Relaxed structures from a DFT study of these cases:
- (benzene)(1,3-cyclohexadiene)ruthenium adsorbed on bare C54-TiSi2(001)
- the reaction Ru(C6H6)(chd) → C12H13Ru* + H* (by C-H scission; Ru(C6H6)(chd) = (benzene)(1,3-cyclohexadiene)ruthenium) on bare C54-TiSi2(001)
- the reaction Ru(C6H6)(chd) → Ru(C6H6)* + chd* (Ru(C6H6)(chd) = (benzene)(1,3-cyclohexadiene)ruthenium) on bare C54-TiSi2(001)

They can include metastable forms and reference structures, such as a clean host or a free molecule. Learned potentials proposed many of the starting structures, and made any amorphous part.

A slab (C12H14RuSi64Ti32), relaxed in r2SCAN+rVV10 with the first 48 atoms held:
123
Lattice="12.5473 0 0 -1.763 12.492 0 0 0 27.5" pbc="T T F"
Si 4.962 0.254 6
Ti 2.242 0.781 6
Si 12.07 1.307 6
Si 9.447 1.816 6
Ti 6.727 2.342 6
Si 4.008 2.869 6
Si 1.384 3.377 6
Ti 11.212 3.904 6
Si 8.493 4.43 6
Si 5.869 4.939 6
Ti 3.15 5.465 6
Si 0.43 5.992 6
Si 10.354 6.5 6
Ti 7.634 7.027 6
Si 4.915 7.553 6
Si 2.292 8.062 6
Ti -0.428 8.588 6
Si 9.4 9.115 6
Si 6.776 9.623 6
Ti 4.057 10.15 6
Si 1.338 10.676 6
Si -1.286 11.184 6
Ti 8.542 11.711 6
Si 5.822 12.238 6
Ti 0 0 8.127
Si 9.828 0.527 8.127
Si 7.204 1.035 8.127
Ti 4.485 1.562 8.127
Si 1.765 2.088 8.127
Si 11.689 2.596 8.127
Ti 8.97 3.123 8.127
Si 6.25 3.65 8.127
Si 3.627 4.158 8.127
Ti 0.907 4.684 8.127
Si 10.735 5.211 8.127
Si 8.112 5.719 8.127
Ti 5.392 6.246 8.127
Si 2.673 6.773 8.127
Si 0.049 7.281 8.127
Ti 9.877 7.808 8.127
Si 7.158 8.334 8.127
Si 4.534 8.842 8.127
Ti 1.814 9.369 8.127
Si -0.905 9.896 8.127
Si 9.019 10.404 8.127
Ti 6.299 10.93 8.127
Si 3.58 11.457 8.127
Si 0.956 11.965 8.127
Si 0.91 1.056 10.239
Si 8.061 2.068 10.245
Si 9.881 4.197 10.249
Ti 11.655 6.244 10.236
Si 0.927 8.28 10.232
Ti 8.098 9.367 10.238
Ti 6.278 0.002 10.289
Ti 10.766 1.56 10.34
Si 5.424 2.548 10.327
Ti 2.706 3.117 10.288
Si -0.029 3.707 10.278
Ti 7.196 4.691 10.323
Si 4.491 5.18 10.28
Si 1.853 5.68 10.264
Si 8.924 6.821 10.278
Si 6.298 7.316 10.255
Ti 3.607 7.806 10.307
Si 10.823 8.79 10.276
Si 5.344 9.94 10.279
Si 2.706 10.454 10.308
Ti 0.009 10.921 10.334
Si 9.87 11.426 10.256
Si 7.242 11.912 10.281
Si 3.56 0.55 10.363
Si 7.785 3.205 12.344
Si 0.525 9.363 12.309
Si -0.509 12.45 12.334
Si 11.306 0.03 12.409
Ti 8.684 0.78 12.37
Ti 0.326 2.359 12.361
Si 10.268 3.114 12.393
Si 2.121 4.428 12.371
Ti 9.355 5.529 12.373
Si 6.647 6.189 12.359
Si 4.104 6.354 12.385
Ti 1.433 6.99 12.386
Ti 5.766 8.619 12.4
Si 3.077 9.238 12.382
Ti 10.394 10.086 12.355
Si 5.111 11.222 12.399
Si 6.028 1.259 12.524
Si 3.027 1.85 12.529
Ti 4.943 3.84 12.457
Si -0.464 5.057 12.452
Si 11.253 7.428 12.456
Si 8.489 8.182 12.453
Si 7.683 10.552 12.463
Ti 2.198 11.782 12.59
H 5.536 4.514 14.179
Ru 4.612 1.681 14.254
H 1.991 9.987 14.749
C 5.066 3.756 14.874
H -0.37 10.733 14.869
C 1.761 11.034 14.888
H 6.973 2.801 15.007
C 0.432 11.439 15.059
H 3.336 5.061 15.209
H 3.825 11.551 15.239
C 2.816 11.945 15.221
C 6.014 2.906 15.511
C 1.906 0.195 15.618
H 0.876 0.52 15.706
C 4.041 4.404 15.707
C 4.284 0.57 16.075
C 2.926 0.983 16.143
H 2.667 1.869 16.711
H 4.994 0.868 16.83
C 6.148 2.943 17.016
C 3.955 4.211 17.03
H 6.905 3.712 17.223
H 6.578 2.013 17.404
H 3.163 4.701 17.588
C 4.871 3.303 17.787
H 4.317 2.399 18.07
H 5.14 3.767 18.741

A slab (C12H14RuSi64Ti32), relaxed in r2SCAN+rVV10 with the first 48 atoms held:
123
Lattice="12.5473 0 0 -1.763 12.492 0 0 0 27.5" pbc="T T F"
Si 4.962 0.254 6
Ti 2.242 0.781 6
Si 12.07 1.307 6
Si 9.447 1.816 6
Ti 6.727 2.342 6
Si 4.008 2.869 6
Si 1.384 3.377 6
Ti 11.212 3.904 6
Si 8.493 4.43 6
Si 5.869 4.939 6
Ti 3.15 5.465 6
Si 0.43 5.992 6
Si 10.354 6.5 6
Ti 7.634 7.027 6
Si 4.915 7.553 6
Si 2.292 8.062 6
Ti -0.428 8.588 6
Si 9.4 9.115 6
Si 6.776 9.623 6
Ti 4.057 10.15 6
Si 1.338 10.676 6
Si -1.286 11.184 6
Ti 8.542 11.711 6
Si 5.822 12.238 6
Ti 0 0 8.127
Si 9.828 0.527 8.127
Si 7.204 1.035 8.127
Ti 4.485 1.562 8.127
Si 1.765 2.088 8.127
Si 11.689 2.596 8.127
Ti 8.97 3.123 8.127
Si 6.25 3.65 8.127
Si 3.627 4.158 8.127
Ti 0.907 4.684 8.127
Si 10.735 5.211 8.127
Si 8.112 5.719 8.127
Ti 5.392 6.246 8.127
Si 2.673 6.773 8.127
Si 0.049 7.281 8.127
Ti 9.877 7.808 8.127
Si 7.158 8.334 8.127
Si 4.534 8.842 8.127
Ti 1.814 9.369 8.127
Si -0.905 9.896 8.127
Si 9.019 10.404 8.127
Ti 6.299 10.93 8.127
Si 3.58 11.457 8.127
Si 0.956 11.965 8.127
Ti 6.282 -0.001 10.229
Si 0.936 1.021 10.24
Si 8.056 2.044 10.231
Si -0.029 3.656 10.241
Si 10.818 8.838 10.242
Ti 8.077 9.385 10.235
Si 9.861 11.428 10.244
Si 3.555 0.545 10.289
Ti 10.764 1.551 10.329
Ti 2.698 3.11 10.272
Si 9.868 4.164 10.256
Ti 7.195 4.693 10.346
Si 1.858 5.677 10.296
Si 8.935 6.845 10.259
Si 6.284 7.339 10.258
Ti 3.594 7.82 10.318
Si 0.888 8.326 10.256
Si 5.343 9.942 10.286
Si 2.738 10.43 10.255
Ti 0.026 10.934 10.293
Si 7.246 11.928 10.281
Si 5.418 2.583 10.351
Si 4.481 5.233 10.396
Ti 11.654 6.23 10.366
Ti 0.347 2.308 12.29
Si 7.718 3.145 12.313
Ti 9.318 5.51 12.3
Si 11.001 7.663 12.332
Si 3.095 9.266 12.344
Si 11.286 0.057 12.357
Ti 8.592 0.743 12.382
Si 5.879 1.161 12.443
Si 3.182 1.761 12.396
Si 10.26 3.099 12.428
Si 2.103 4.285 12.43
Si 6.621 6.217 12.355
Ti 1.433 7.054 12.392
Si 8.456 8.164 12.45
Ti 5.805 8.68 12.417
Si 0.517 9.502 12.368
Ti 10.38 10.142 12.387
Si 7.67 10.6 12.428
Si 4.972 11.287 12.426
Ti 2.237 11.72 12.417
Si -0.482 12.367 12.376
Ti 4.937 3.917 12.585
Si -0.458 4.816 12.634
Si 4.132 6.553 12.6
H 0.547 7.548 14.092
Ru 2.737 5.567 14.285
C -0.032 5.349 14.468
C 0.863 6.573 14.56
H 5.732 2.567 14.747
H 0.878 3.311 14.728
H 7.519 4.267 14.769
C 5.479 3.61 14.905
C 6.501 4.561 15.006
C 0.975 4.353 15.071
H 11.583 5.447 15.063
C 4.162 3.941 15.373
H 3.47 3.124 15.535
C 6.255 5.84 15.521
H 7.048 6.577 15.547
C 1.576 6.73 15.782
H 2.032 7.697 15.978
C 3.986 5.153 16.096
C 5.011 6.132 16.054
C 0.949 4.449 16.582
H 4.846 7.08 16.554
H 3.271 5.198 16.899
H 1.744 3.841 17.025
H 0.006 4.041 16.973
C 1.097 5.933 16.973
H 0.127 6.338 17.286
H 1.759 6.064 17.833

A slab (C12H14RuSi64Ti32), relaxed in r2SCAN+rVV10 with the first 48 atoms held:
123
Lattice="12.5473 0 0 -1.763 12.492 0 0 0 27.5" pbc="T T F"
Si 4.962 0.254 6
Ti 2.242 0.781 6
Si 12.07 1.307 6
Si 9.447 1.816 6
Ti 6.727 2.342 6
Si 4.008 2.869 6
Si 1.384 3.377 6
Ti 11.212 3.904 6
Si 8.493 4.43 6
Si 5.869 4.939 6
Ti 3.15 5.465 6
Si 0.43 5.992 6
Si 10.354 6.5 6
Ti 7.634 7.027 6
Si 4.915 7.553 6
Si 2.292 8.062 6
Ti -0.428 8.588 6
Si 9.4 9.115 6
Si 6.776 9.623 6
Ti 4.057 10.15 6
Si 1.338 10.676 6
Si -1.286 11.184 6
Ti 8.542 11.711 6
Si 5.822 12.238 6
Ti 0 0 8.127
Si 9.828 0.527 8.127
Si 7.204 1.035 8.127
Ti 4.485 1.562 8.127
Si 1.765 2.088 8.127
Si 11.689 2.596 8.127
Ti 8.97 3.123 8.127
Si 6.25 3.65 8.127
Si 3.627 4.158 8.127
Ti 0.907 4.684 8.127
Si 10.735 5.211 8.127
Si 8.112 5.719 8.127
Ti 5.392 6.246 8.127
Si 2.673 6.773 8.127
Si 0.049 7.281 8.127
Ti 9.877 7.808 8.127
Si 7.158 8.334 8.127
Si 4.534 8.842 8.127
Ti 1.814 9.369 8.127
Si -0.905 9.896 8.127
Si 9.019 10.404 8.127
Ti 6.299 10.93 8.127
Si 3.58 11.457 8.127
Si 0.956 11.965 8.127
Si 3.601 0.466 10.235
Si 0.944 0.982 10.25
Si 0.016 3.647 10.239
Si 1.841 5.737 10.248
Si 8.955 6.784 10.241
Ti 3.6 7.807 10.229
Si 10.806 8.854 10.232
Si 5.408 2.568 10.345
Ti 2.697 3.117 10.343
Si 9.91 4.125 10.254
Ti 7.178 4.692 10.283
Si 4.464 5.243 10.3
Ti -0.881 6.257 10.32
Si 6.314 7.287 10.259
Si 0.886 8.346 10.263
Ti 8.098 9.37 10.276
Si 5.376 9.883 10.263
Si 2.76 10.351 10.274
Ti 0.021 10.914 10.272
Si 9.83 11.497 10.259
Si 7.186 12.023 10.271
Ti 4.502 12.483 10.333
Ti 10.788 1.565 10.409
Si 8.029 2.121 10.359
Si 3.149 1.499 12.327
Ti 0.569 2.343 12.285
Ti 9.54 5.503 12.287
Si 6.749 6.108 12.334
Ti 10.298 10.169 12.319
Si 7.669 10.836 12.294
Ti 4.997 3.997 12.443
Si 2.199 4.634 12.365
Si -0.37 4.735 12.383
Si 4.035 6.607 12.426
Ti 1.312 7.043 12.384
Si 11.149 7.749 12.362
Si 8.629 7.953 12.379
Ti 5.88 8.579 12.406
Si 3.17 9.037 12.41
Si 0.51 9.566 12.37
Si 4.997 11.019 12.369
Ti 2.26 11.62 12.375
Si -0.543 12.249 12.415
Si 5.701 1.305 12.542
Si 7.816 3.523 12.485
Si 11.274 0.205 12.603
Ti 8.339 0.676 12.556
Si 10.298 2.99 12.581
Ru 6.663 2.614 14.301
H 4.825 4.933 14.345
C 10.662 0.76 14.419
C 10.227 2.249 14.421
H 3.765 2.587 14.584
H 8.021 11.252 14.688
C 7.789 12.312 14.719
H 11.022 2.842 14.891
C 5.284 4.127 14.953
H 11.501 0.583 15.107
C 8.345 0.199 15.225
C 8.979 2.56 15.201
C 4.625 2.874 15.182
H 7.04 5.242 15.456
H 5.836 11.941 15.464
C 8.114 1.56 15.649
H 8.981 3.512 15.717
C 6.46 4.358 15.712
C 5.176 2.03 16.141
H 4.8 1.013 16.196
H 7.603 1.679 16.589
C 6.552 3.903 17.147
C 5.727 2.63 17.41
H 7.603 3.734 17.406
H 6.221 4.713 17.808
H 6.312 1.892 17.967
H 4.875 2.864 18.06

A slab (C12H14RuSi64Ti32), relaxed in r2SCAN+rVV10 with the first 48 atoms held:
123
Lattice="12.5473 0 0 -1.763 12.492 0 0 0 27.5" pbc="T T F"
Si 4.962 0.254 6
Ti 2.242 0.781 6
Si 12.07 1.307 6
Si 9.447 1.816 6
Ti 6.727 2.342 6
Si 4.008 2.869 6
Si 1.384 3.377 6
Ti 11.212 3.904 6
Si 8.493 4.43 6
Si 5.869 4.939 6
Ti 3.15 5.465 6
Si 0.43 5.992 6
Si 10.354 6.5 6
Ti 7.634 7.027 6
Si 4.915 7.553 6
Si 2.292 8.062 6
Ti -0.428 8.588 6
Si 9.4 9.115 6
Si 6.776 9.623 6
Ti 4.057 10.15 6
Si 1.338 10.676 6
Si -1.286 11.184 6
Ti 8.542 11.711 6
Si 5.822 12.238 6
Ti 0 0 8.127
Si 9.828 0.527 8.127
Si 7.204 1.035 8.127
Ti 4.485 1.562 8.127
Si 1.765 2.088 8.127
Si 11.689 2.596 8.127
Ti 8.97 3.123 8.127
Si 6.25 3.65 8.127
Si 3.627 4.158 8.127
Ti 0.907 4.684 8.127
Si 10.735 5.211 8.127
Si 8.112 5.719 8.127
Ti 5.392 6.246 8.127
Si 2.673 6.773 8.127
Si 0.049 7.281 8.127
Ti 9.877 7.808 8.127
Si 7.158 8.334 8.127
Si 4.534 8.842 8.127
Ti 1.814 9.369 8.127
Si -0.905 9.896 8.127
Si 9.019 10.404 8.127
Ti 6.299 10.93 8.127
Si 3.58 11.457 8.127
Si 0.956 11.965 8.127
Si 5.425 2.59 10.25
Ti 2.695 3.12 10.244
Si 0.901 8.312 10.249
Ti 8.082 9.369 10.211
Si 2.728 10.415 10.249
Si 9.859 11.452 10.244
Ti 6.243 -0.001 10.281
Si 3.531 0.561 10.267
Si 0.928 1.033 10.262
Si 8.081 2.07 10.343
Si -0.034 3.665 10.253
Si 9.864 4.149 10.335
Si 4.449 5.218 10.263
Si 1.854 5.683 10.269
Ti -0.862 6.25 10.276
Si 8.933 6.798 10.29
Si 6.326 7.279 10.269
Ti 3.602 7.804 10.325
Si 10.815 8.817 10.257
Si 5.362 9.919 10.261
Ti 0.032 10.928 10.322
Si 7.214 11.963 10.332
Ti 10.76 1.56 10.386
Ti 7.174 4.702 10.366
Si 11.244 0.058 12.402
Si 5.702 1.395 12.358
Si 3.112 1.832 12.408
Ti 0.44 2.354 12.376
Si 7.519 3.194 12.427
Ti 4.866 3.871 12.383
Si 2.221 4.383 12.401
Si -0.333 4.871 12.362
Si 4.209 6.397 12.397
Ti 1.404 6.989 12.367
Si 11.089 7.607 12.378
Si 8.465 8.139 12.385
Ti 5.832 8.614 12.369
Si 3.1 9.292 12.366
Si 0.534 9.435 12.364
Ti 10.36 10.126 12.36
Si 7.693 10.594 12.388
Si 5.081 11.126 12.376
Ti 2.233 11.742 12.362
Si -0.518 12.358 12.393
Si 10.345 3.076 12.503
Ti 9.406 5.507 12.49
Si 6.705 6.103 12.529
Ti 8.533 0.769 12.611
H 9.443 6.332 14.304
Ru 8.85 3.394 14.369
H 5.893 3.841 14.38
C 7.229 5.666 14.351
C 8.714 5.536 14.64
C 9.173 0.078 14.716
C 10.619 0.161 14.783
C 6.826 4.264 14.822
H 6.963 11.588 14.82
H 9.428 11.733 14.754
H 6.771 6.495 14.933
C 11.242 1.317 15.216
H 12.33 1.365 15.24
C 8.433 1.173 15.307
H 7.378 1.01 15.504
C 10.481 2.407 15.727
C 9.018 4.967 15.906
C 9.099 2.17 16.065
H 11.028 3.178 16.253
C 6.669 4.249 16.336
H 10.034 5.085 16.272
H 5.76 4.792 16.631
H 6.552 3.223 16.699
C 7.917 4.914 16.94
H 8.65 2.569 16.962
H 7.684 5.94 17.252
H 8.252 4.399 17.844

A slab (C12H14RuSi64Ti32), relaxed in r2SCAN+rVV10 with the first 48 atoms held:
123
Lattice="12.5473 0 0 -1.763 12.492 0 0 0 27.5" pbc="T T F"
Si 4.962 0.254 6
Ti 2.242 0.781 6
Si 12.07 1.307 6
Si 9.447 1.816 6
Ti 6.727 2.342 6
Si 4.008 2.869 6
Si 1.384 3.377 6
Ti 11.212 3.904 6
Si 8.493 4.43 6
Si 5.869 4.939 6
Ti 3.15 5.465 6
Si 0.43 5.992 6
Si 10.354 6.5 6
Ti 7.634 7.027 6
Si 4.915 7.553 6
Si 2.292 8.062 6
Ti -0.428 8.588 6
Si 9.4 9.115 6
Si 6.776 9.623 6
Ti 4.057 10.15 6
Si 1.338 10.676 6
Si -1.286 11.184 6
Ti 8.542 11.711 6
Si 5.822 12.238 6
Ti 0 0 8.127
Si 9.828 0.527 8.127
Si 7.204 1.035 8.127
Ti 4.485 1.562 8.127
Si 1.765 2.088 8.127
Si 11.689 2.596 8.127
Ti 8.97 3.123 8.127
Si 6.25 3.65 8.127
Si 3.627 4.158 8.127
Ti 0.907 4.684 8.127
Si 10.735 5.211 8.127
Si 8.112 5.719 8.127
Ti 5.392 6.246 8.127
Si 2.673 6.773 8.127
Si 0.049 7.281 8.127
Ti 9.877 7.808 8.127
Si 7.158 8.334 8.127
Si 4.534 8.842 8.127
Ti 1.814 9.369 8.127
Si -0.905 9.896 8.127
Si 9.019 10.404 8.127
Ti 6.299 10.93 8.127
Si 3.58 11.457 8.127
Si 0.956 11.965 8.127
Si 0.91 1.044 10.247
Si 8.06 2.073 10.245
Si 9.883 4.196 10.246
Ti 11.651 6.243 10.235
Si 6.301 7.315 10.249
Si 0.926 8.28 10.23
Ti 8.104 9.368 10.242
Ti 6.283 0.006 10.323
Si 5.415 2.568 10.326
Ti 2.709 3.127 10.273
Si -0.022 3.705 10.269
Ti 7.197 4.69 10.32
Si 4.481 5.196 10.279
Si 1.85 5.686 10.261
Si 8.921 6.82 10.284
Ti 3.604 7.805 10.275
Si 10.825 8.791 10.281
Si 5.351 9.927 10.268
Si 2.705 10.44 10.317
Ti 0.015 10.921 10.332
Si 9.875 11.422 10.259
Si 7.242 11.908 10.276
Si 3.571 0.559 10.393
Ti 10.767 1.55 10.354
Ti 0.337 2.369 12.348
Si 6.65 6.182 12.342
Si 0.498 9.36 12.304
Si 11.364 0.029 12.406
Ti 8.658 0.769 12.352
Si 10.268 3.108 12.385
Si 7.794 3.208 12.352
Si 2.125 4.423 12.367
Si -0.456 5.037 12.44
Ti 9.356 5.52 12.375
Si 4.092 6.422 12.38
Ti 1.423 6.986 12.393
Ti 5.779 8.605 12.4
Si 3.083 9.176 12.367
Ti 10.386 10.076 12.371
Si 7.659 10.594 12.442
Si 5.03 11.117 12.387
Si -0.398 12.474 12.373
Si 5.96 1.372 12.52
Si 2.999 1.937 12.55
Ti 4.916 3.878 12.451
Si 11.241 7.417 12.455
Si 8.49 8.188 12.456
Ti 2.173 11.732 12.629
H 5.436 4.655 14.184
Ru 4.58 1.849 14.29
H 1.664 9.853 14.74
C 1.886 10.906 14.818
H -0.181 11.506 14.843
C 0.845 11.861 14.823
C 5.04 3.892 14.912
H 6.982 3.004 14.992
H 4.003 10.604 15.024
C 3.2 11.328 15.069
H 3.177 4.995 15.253
C 2.891 0.674 15.4
C 6.03 3.078 15.516
H 2.044 1.312 15.628
C 5.209 0.098 15.686
C 3.976 4.458 15.752
H 6.189 0.267 16.116
C 4.098 0.882 16.118
H 4.148 1.551 16.962
C 6.175 2.998 17.02
C 3.973 4.329 17.083
H 6.355 1.967 17.346
H 7.106 3.525 17.257
H 3.158 4.76 17.657
C 5.031 3.614 17.86
H 4.551 2.842 18.473
H 5.449 4.311 18.596

A slab (C12H14RuSi64Ti32), relaxed in r2SCAN+rVV10 with the first 48 atoms held:
123
Lattice="12.5473 0 0 -1.763 12.492 0 0 0 27.5" pbc="T T F"
Si 4.962 0.254 6
Ti 2.242 0.781 6
Si 12.07 1.307 6
Si 9.447 1.816 6
Ti 6.727 2.342 6
Si 4.008 2.869 6
Si 1.384 3.377 6
Ti 11.212 3.904 6
Si 8.493 4.43 6
Si 5.869 4.939 6
Ti 3.15 5.465 6
Si 0.43 5.992 6
Si 10.354 6.5 6
Ti 7.634 7.027 6
Si 4.915 7.553 6
Si 2.292 8.062 6
Ti -0.428 8.588 6
Si 9.4 9.115 6
Si 6.776 9.623 6
Ti 4.057 10.15 6
Si 1.338 10.676 6
Si -1.286 11.184 6
Ti 8.542 11.711 6
Si 5.822 12.238 6
Ti 0 0 8.127
Si 9.828 0.527 8.127
Si 7.204 1.035 8.127
Ti 4.485 1.562 8.127
Si 1.765 2.088 8.127
Si 11.689 2.596 8.127
Ti 8.97 3.123 8.127
Si 6.25 3.65 8.127
Si 3.627 4.158 8.127
Ti 0.907 4.684 8.127
Si 10.735 5.211 8.127
Si 8.112 5.719 8.127
Ti 5.392 6.246 8.127
Si 2.673 6.773 8.127
Si 0.049 7.281 8.127
Ti 9.877 7.808 8.127
Si 7.158 8.334 8.127
Si 4.534 8.842 8.127
Ti 1.814 9.369 8.127
Si -0.905 9.896 8.127
Si 9.019 10.404 8.127
Ti 6.299 10.93 8.127
Si 3.58 11.457 8.127
Si 0.956 11.965 8.127
Ti 6.279 0.001 10.247
Ti 2.698 3.123 10.24
Si 9.876 4.199 10.249
Ti -0.878 6.247 10.245
Ti 8.087 9.367 10.248
Si 3.535 0.577 10.283
Si 0.9 1.085 10.278
Si 8.064 2.055 10.261
Si 5.432 2.542 10.285
Si -0.034 3.69 10.324
Si 4.483 5.18 10.259
Si 1.856 5.667 10.293
Si 8.93 6.827 10.285
Si 6.298 7.32 10.261
Ti 3.604 7.806 10.345
Si 0.908 8.298 10.264
Si 10.826 8.787 10.284
Si 5.351 9.947 10.291
Si 2.725 10.437 10.261
Ti 0.028 10.929 10.338
Si 9.893 11.414 10.25
Si 7.247 11.911 10.288
Ti 10.755 1.561 10.351
Ti 7.179 4.684 10.35
Si 11.266 0 12.363
Ti 8.591 0.725 12.371
Si 3.169 1.921 12.425
Si 10.231 3.105 12.359
Si 7.714 3.155 12.405
Ti 5.044 3.865 12.378
Ti 9.328 5.515 12.382
Si 6.648 6.214 12.392
Si 4.138 6.285 12.394
Ti 1.441 6.978 12.391
Ti 5.761 8.64 12.389
Si 3.077 9.332 12.395
Si 0.567 9.419 12.395
Ti 10.434 10.1 12.384
Ti 2.168 11.754 12.386
Si -0.52 12.426 12.379
Si 5.835 1.18 12.469
Ti 0.384 2.383 12.485
Si 2.286 4.313 12.452
Si -0.483 5.096 12.476
Si 11.228 7.446 12.455
Si 8.524 8.184 12.466
Si 7.69 10.53 12.487
Si 4.907 11.319 12.476
H 0.069 3.522 14.924
C 0.083 2.46 15.156
H 10.461 2.28 15.287
C 11.406 1.774 15.441
H 2.243 2.381 15.35
C 1.324 1.82 15.451
C 11.436 0.408 15.833
C 1.357 0.478 15.905
H 8.749 12.364 16.014
C -1.635 12.279 16.094
H 0.537 12.489 16.125
H 10.929 11.271 16.49
Ru 0.065 1.676 17.259
H 1.554 3.948 18.045
H 11.61 4.093 18.38
C 1.056 3.113 18.533
C -0.365 3.218 18.67
H 10.466 1.922 19.111
C 11.546 2.012 19.073
H 2.874 2.219 19.214
C -0.1 0.912 19.262
H 10.225 12.425 19.38
C 1.873 2.416 19.603
H 1.848 0.255 19.839
C 1.192 1.108 20.028
H 2.004 3.087 20.462
H 0.987 1.104 21.107

A slab (C12H14RuSi64Ti32), relaxed in r2SCAN+rVV10 with the first 48 atoms held:
123
Lattice="12.5473 0 0 -1.763 12.492 0 0 0 27.5" pbc="T T F"
Si 4.962 0.254 6
Ti 2.242 0.781 6
Si 12.07 1.307 6
Si 9.447 1.816 6
Ti 6.727 2.342 6
Si 4.008 2.869 6
Si 1.384 3.377 6
Ti 11.212 3.904 6
Si 8.493 4.43 6
Si 5.869 4.939 6
Ti 3.15 5.465 6
Si 0.43 5.992 6
Si 10.354 6.5 6
Ti 7.634 7.027 6
Si 4.915 7.553 6
Si 2.292 8.062 6
Ti -0.428 8.588 6
Si 9.4 9.115 6
Si 6.776 9.623 6
Ti 4.057 10.15 6
Si 1.338 10.676 6
Si -1.286 11.184 6
Ti 8.542 11.711 6
Si 5.822 12.238 6
Ti 0 0 8.127
Si 9.828 0.527 8.127
Si 7.204 1.035 8.127
Ti 4.485 1.562 8.127
Si 1.765 2.088 8.127
Si 11.689 2.596 8.127
Ti 8.97 3.123 8.127
Si 6.25 3.65 8.127
Si 3.627 4.158 8.127
Ti 0.907 4.684 8.127
Si 10.735 5.211 8.127
Si 8.112 5.719 8.127
Ti 5.392 6.246 8.127
Si 2.673 6.773 8.127
Si 0.049 7.281 8.127
Ti 9.877 7.808 8.127
Si 7.158 8.334 8.127
Si 4.534 8.842 8.127
Ti 1.814 9.369 8.127
Si -0.905 9.896 8.127
Si 9.019 10.404 8.127
Ti 6.299 10.93 8.127
Si 3.58 11.457 8.127
Si 0.956 11.965 8.127
Si 0.924 1.033 10.246
Si 8.064 2.081 10.242
Si 9.868 4.205 10.247
Ti 11.642 6.235 10.237
Si 6.292 7.323 10.248
Si 0.929 8.267 10.221
Ti 8.096 9.372 10.234
Si 9.88 11.415 10.241
Ti 6.283 0.019 10.279
Ti 10.758 1.564 10.338
Si 5.416 2.561 10.326
Ti 2.703 3.115 10.28
Si -0.031 3.699 10.274
Ti 7.186 4.704 10.311
Si 4.492 5.175 10.273
Si 1.844 5.665 10.263
Si 8.909 6.831 10.282
Ti 3.589 7.823 10.342
Si 10.8 8.794 10.277
Si 5.328 9.956 10.255
Ti 0.011 10.917 10.343
Si 7.238 11.904 10.272
Si 3.555 0.551 10.361
Si 2.715 10.476 10.359
Ti 8.708 0.793 12.342
Si 7.757 3.216 12.344
Si 0.277 9.201 12.335
Ti 0.263 2.316 12.356
Si 10.223 3.129 12.391
Ti 4.986 3.866 12.448
Si 2.054 4.383 12.376
Si -0.471 5.002 12.436
Ti 9.334 5.54 12.375
Si 6.655 6.216 12.363
Si 4.126 6.316 12.385
Ti 1.421 6.969 12.361
Ti 5.719 8.63 12.364
Ti 10.335 10.07 12.356
Si 5.148 11.203 12.38
Si -0.555 12.407 12.352
Si 9.51 12.486 12.389
Si 6.059 1.329 12.497
Si 11.227 7.325 12.525
Si 8.41 8.202 12.473
Si 2.924 9.231 12.461
Si 7.635 10.559 12.454
Si 2.907 1.901 12.558
Ti 2.4 11.94 12.652
H 2.537 10.296 13.519
Ru 4.506 1.657 14.225
H 5.557 4.431 14.504
C 5.191 3.528 15.032
H 3.057 4.052 15.006
H 0.378 12.147 15.004
C 2.541 12.183 14.989
H 7.091 2.54 15.212
C 1.279 11.615 15.297
H 4.657 11.857 15.268
C 3.815 3.387 15.405
C 3.665 11.465 15.463
C 6.066 2.53 15.576
C 1.148 10.416 15.993
C 3.51 2.251 16.183
H 0.161 10.016 16.201
C 3.54 10.273 16.168
H 2.457 2 16.284
C 2.281 9.735 16.42
H 4.43 9.754 16.51
C 5.879 2.081 17.005
H 2.186 8.798 16.956
H 6.478 1.185 17.186
C 4.401 1.808 17.317
H 4.24 0.743 17.501
H 6.277 2.852 17.679
H 4.097 2.327 18.235
